According to binary-encounter-Bethe (BEB) theory on Hartree-Fock orbitals with an ωB97M-V threshold, gaseous TiF4(SMe2) (name: (dimethyl sulfide)tetrafluorotitanium) (remark: not checked against measurements; Hartree-Fock's electronic state may differ from DFT's) has a total electron impact ionisation cross-section at 12 eV of 0.287 Å², a total electron impact ionisation cross-section at 15 eV of 0.857 Å², a total electron impact ionisation cross-section at 20 eV of 2.91 Å², a total electron impact ionisation cross-section at 30 eV of 7.61 Å², a total electron impact ionisation cross-section at 50 eV of 12.3 Å² and a total electron impact ionisation cross-section at 70 eV of 14.0 Å².
According to rev-vdW-DF2, a stack of two identically oriented BN monolayers gliding from the Ab Bc to the Ab Ca arrangement (ε_xx = ε_yy = +4%, atomic planes listed from the bottom, A/B/C for anions and a/b/c for cations) (remark: the same calculation in r2SCAN+rVV10 missed its lab check; sensitive to the choice of valence shells) has a FK-model width of a shear domain boundary of 6.41 nm.
According to HSE06-D3(BJ)//r²SCAN+rVV10 with a CCSD(T) cluster correction, the etch step (*Si)3Si• + CHF3(g) → (*Si)3SiF + CHF2(g) (the dangling bond taking F from CHF3) on H-terminated Si(111) (one H per surface Si atom) (1.15 nm² slab model) (remark: not checked against measurements) has an energy change on adsorption of the intact reactant (negative if bound) of -0.13 eV, a reaction energy ΔE_r (free reactants → free products) of -0.30 eV, a reaction energy from separated reactants to adsorbed products of -0.42 eV and a desorption energy E_des of the volatile product of 0.12 eV.
According to HISS + one-dimensional multiphonon theory with HSE06 coupling, substitutional Ca on the Al site in alpha-Al2O3 (#167) (N↑ − N↓ equivalent to 2 μB at q = +1 and 1 μB at q = 0) (remark: the carrier changes its orbital on the way; from an extrapolated curve; such values missed their lab check badly, and real capture can be far faster) has a σ_p (direct multiphonon, 300 K, q = 0) of 4e-15 cm².
According to scalar-relativistic CCSD(T), the nickel–lead neutral-atom pair in isolation (different orbitals for different spins, lowest state found) (remark: unlike r2SCAN's) has a net unpaired electron count at an internuclear distance of 1.5 Å of 0.00.
At the HSE06 ΔSCF on r²SCAN geometries level, the B–C complex (B_C–C_i) in 4H-SiC (#186) (4H polytype, charge -1, on the C site with 4 Si at 1.89 Å, atom: C with 1 B at 1.45 Å and 3 Si at 1.78 to 1.93 Å, part of the defect) (remark: such values missed their lab check) shows a C 1s XPS chemical shift vs. the mean of all carbon sites in the defect-free crystal of -1.97 eV.
At the DFT (PBEsol) level, P42/nmc tetragonal ZrO2:N (3.12% of anion sites) with charge-compensating V_O (1.56% of O sites) (epitaxially matched to polar-phase (001) at +2% in-plane biaxial strain, oriented to minimize its own energy, Zr32O61N2 cell) (remark: the same calculation in r2SCAN+rVV10 missed its lab check; the tetragonal cell is distorted, and is tetragonal only on average) shows a one third of the trace of the static dielectric tensor at fixed strain of 19.6, an out-of-plane static dielectric constant (constant strain, c axis in plane) of 21.4, a smallest principal component of the clamped static dielectric tensor of 15.8, an intermediate principal static dielectric constant (strain-clamped) of 21.0 and a highest principal static relative permittivity at constant strain of 21.9.
According to RPBE at r²SCAN's lattice, F on O's site next to interstitial H in ZrSiO4 (I41/amd) (charge -1, C1 symmetry) has a bond length r(H–Si) in the defect centre of 1.475 Å and a bond length r(F–Si) in the defect centre of 1.962 Å.